Compound; System; Functional; Remark; Result
Ge(111), with one H on each top Ge atom; etch step (*Ge)SiCl3 → *GeCl + SiCl2(g) (SiCl2 leaving), 1.25 nm² cell; r2SCAN+rVV10; "the saddle covers only part of the step; so low a frequency is only rough"; lower bound on the wavenumber of the unstable (imaginary) mode at the TS 118 cm^-1
hydrogen-passivated Si0.5Ge0.5(100)-2×1 surface with a single H bonded to every dimer atom; "etch step (*Ge)GeH3 + *Ge-H → *Ge + *Ge + GeH4(g) (GeH4 leaving, with a neighbour's H; once the site has reacted with 2 H2), supercell cross-section 1.22 nm²"; r2SCAN+rVV10; "one random arrangement of the alloy; so low a frequency is only rough"; lower bound on the wavenumber of the unstable (imaginary) mode at the TS 187 cm^-1
hydroxylated α-cristobalite SiO2(101) (single silanols, 4.9 OH/nm²); "reaction O-SnBr3* + H2O → O-SnBr2(OH)* + HBr (co-reactant's ligand exchange; following O-H* + SnBr4 → O-SnBr3* + HBr; the grafted Sn is bonded to one O of the surface), slab area 1.63 nm² per cell"; r2SCAN+rVV10; so low a frequency is only rough; lower bound on the magnitude of the unstable-mode frequency at the transition state 36 cm^-1
bare α-Al2O3(0001); reaction SiH2Cl2 → SiH2Cl* + Cl* (dissociative adsorption), 1.37 nm² cell; r2SCAN+rVV10; so low a frequency is only rough; lower bound on the magnitude of the unstable-mode frequency at the transition state 114 cm^-1
bare monoclinic ZrO2(-111); reaction AlMe2(OiPr) → AlMe(OiPr)* + Me* (dissociative adsorption), 1.33 nm² cell; r2SCAN+rVV10; so low a frequency is only rough; lower bound on the magnitude of the unstable-mode frequency at the transition state 165 cm^-1
bare (10-10) surface of wurtzite ZnO; "etch step (*Cl)2(*O)2(*OH)Zn → the surface without it + ZnCl2(g) (ZnCl2 leaving; once the site has reacted with 2 HCl), supercell cross-section 1.34 nm²"; r2SCAN+rVV10; "the saddle covers only part of the step; the saddle may be that of another motion; so low a frequency is only rough"; lower bound on the wavenumber of the unstable (imaginary) mode at the TS 29 cm^-1
bare Cu2O(111); reaction AlMe3 → AlMe2* + Me* (dissociative adsorption), slab area 1.24 nm² per cell; r2SCAN+rVV10; "the reference surface relaxed to a lower form; the saddle covers only part of the step; so low a frequency is only rough"; lower bound on the magnitude of the unstable-mode frequency at the transition state 121 cm^-1
bare GaAs(110); "etch step *GaCl + Cl2(g) → *GaCl-Cl + Cl (on 1 As), where Cl is shared with Ga (Cl2 splitting its Cl-Cl bond; once the site has reacted with 1 Cl2), 1.35 nm² cell"; r2SCAN+rVV10; "the molecule first splits at other atoms; the saddle covers only a later part of the step; so low a frequency is only rough"; lower bound on the wavenumber of the unstable (imaginary) mode at the TS 84 cm^-1